DFT results

Y2Sr2CP2 in P4/mmm, #123; r²SCAN (remark: the magnetic order is undecided); total magnetic moment per atom: 0.02 μ_B/atom